Computed values

Q: What does GLLB-SC give for GeSi2O6 (C222)?
A: The mean electron effective mass is 0.60 m_e.

Task: estimate the r²SCAN+D3(BJ) result for AlB7N8 (Cm) (at 4 GPa).
Answer: computed band gap 1.96 eV

Q: What does GGA-PBEsol give for InN2Sc (P3m1) (+2% biaxial strain in the (0001) plane)?
A: The hole mass (harmonic mean over directions) is 1.226 m_e, the energy relative to the unstrained cell is 6.586 meV/atom and the mean in-plane stress, positive in tension is 3.362 GPa.

Q: What does GGA-PBEsol give for Co3GeNiSi3 (R3) (at 7.5 GPa)?
A: The density of states within about 0.2 eV of the Fermi level is 0.379 states/eV per atom.

Q: What does GGA-PBEsol give for Pb2S3Se3Sn4 (P2/m)?
A: The shortest distance from Sn to its first shell of neighbours is 2.921 Å and the longest distance from Sn to its first shell of neighbours is 2.936 Å.

Task: estimate the HSE06@PBE result for Mo2S3Se (Pmm2) (+1.2% biaxial strain in the (010) plane).
Answer: computed smallest direct gap 1.658 eV

Task: estimate the r²SCAN result for Al2Cu9Ru (P-3m1) (at 10 GPa).
Answer: volume 11.5 Å³/atom

Task: estimate the revTPSS result for V2AlC MAX phase (P63/mmc).
Answer: density of states within about 0.2 eV of the Fermi level 0.550 states/eV per atom

Q: What does GW (G0W0@PBE) give for CdTe (cadmium telluride)?
A: The computed band gap is 1.26 eV.
In experiments on it, the band gap is 1.45 eV (bulk).

Q: What does GGA-PBEsol give for α-cesium tin iodide (Pm-3m) (+2% uniaxial strain along [001])?
A: The uniaxial stress, positive in tension is 0.789 GPa.

Task: estimate the PET-MAD-S 1.6 (machine-learned potential) result for In4GaBi5 (R3m).
Answer: volume 37.1 Å³/atom

Task: estimate the LDA result for AgNiAu2 (Pmm2) (at 16 GPa).
Answer: volume 14.0 Å³/atom

Task: estimate the rev-vdW-DF2 result for Mo2SSe7Ta2 (P3m1).
Answer: formation energy -0.79 eV/atom

Task: estimate the revTPSS result for delta-AuSn (at 4 GPa).
Answer: density of states within about 0.2 eV of the Fermi level 0.316 states/eV per atom and mean Fermi velocity 11.27 10⁵ m/s

Q: What does PW91 give for C2PtRb2 (P-3m1) (on the lattice of Cs2PtC2)?
A: The computed band gap is 1.04 eV.

Task: estimate the SevenNet-0+D3(BJ) (machine-learned potential) result for Al2O6ScY (P2_1/c).
Answer: shear modulus (Hill average) 67.49 GPa and Young's modulus (Hill average) 175.2 GPa